Simulation summary

formula  space group  system  method  result  observed
RbAuP  P4_12_12, No. 92  -  r²SCAN+rVV10  formation energy per atom -0.46 eV per atom  -
Ra2YBiO6  Fm-3m  -  r2SCAN meta-GGA  formation energy per atom -2.62 eV per atom  -
alpha-thorium(IV) chloride  -  -  r²SCAN+D4  formation energy per atom -2.58 eV per atom  formation enthalpy = -1186.8 kJ/mol (tetragonal, 298 K)
LuOCl (lutetium oxychloride)  R-3m, No. 166  -  r2SCAN meta-GGA  high-frequency dielectric constant 3.43  -
Bi(BF4)F2  P21  -  r²SCAN+rVV10  formation energy per atom -2.87 eV per atom  -
ScNbGaC  P-6m2, No. 187  -  PBEsol, Reuss's bound at 300 K  bulk modulus in the Reuss approximation at 300 K calculated with the PBEsol functional 134 GPa  -
NaSr2ReO6  I4/m, No. 87  -  r2SCAN meta-GGA  cell volume per atom 13.2 A^3/atom  -
Ba2InNbO6 (barium indium niobate)  Fm-3m, No. 225  -  DFT (PBEsol)  high-frequency dielectric constant 4.96; lowest zone-center optical phonon frequency -37 cm-1; highest optical phonon frequency for q → 0 including the nonanalytic term 793 cm-1  -
BaTaMoP2  I-4m2, No. 119  -  r2SCAN meta-GGA  formation energy per atom -0.89 eV per atom  -
cubic perovskite cesium magnesium fluoride  -  gap: G0W0  the Bethe-Salpeter equation (on r²SCAN's bands, from G0W0's gap)  calculated optical gap (first bright exciton, based on the G₀W₀ band gap) 10.27 eV  -
Cs2NbSbO6  P21/m  temperature: 300  Boltzmann equation in PET-OMAD, on a structure that the potential relaxed and DFT didn't  Tr(κ_L)/3 at 300 K (BTE, ML interatomic potential) 0.79 W m-1 K-1; κ_ph at 300 K along the most thermally conductive direction, from the BTE using a machine learning potential (MLP) 1.43 W m-1 K-1; smallest principal value of the MLIP-based BTE lattice thermal conductivity tensor at 300 K 0.36 W m-1 K-1; ratio of κ_L along the most conductive direction to that along the least conductive at 300 K (Boltzmann transport, ML interatomic potential) 4.03; average lattice thermal conductivity without isotope scattering at 300 K from the Boltzmann transport equation with a machine-learned interatomic potential 0.79 W m-1 K-1; average phonon broadening relative to mode frequency at 300 K from the BTE with a machine-learning force field 6.0 %  -
Ta7B4C4  Immm, No. 71  -  r²SCAN+rVV10  ρ 14.03 g cm⁻³; ΔE vs. competing phases -15 meV atom⁻¹; atomization energy per atom 8.42 eV per atom; total density of states (TDOS) at E_F 0.17 per eV per atom  -
Sc3SnC  Pm-3m  -  DFT (PBE)  formation energy per atom -0.80 eV per atom  -
Ga2GeO5  C2/c  -  r2SCAN meta-GGA  electron DOS mass 0.26 m0; electron effective mass in the lightest direction 0.26 m0; effective electron mass m_n* in the direction of largest mass 0.28 m0; energy separation to the next conduction band at the CBM 3.31 eV; hole DOS mass 6.96 m0; hole effective mass in the lightest direction 1.36 m0  -
NbS2ICl  P-1, No. 2  -  r²SCAN+rVV10  static relative permittivity 6.6  -
BaPdSb  Pnma, No. 62  -  r2SCAN meta-GGA  cell volume per atom 27.1 A^3/atom  -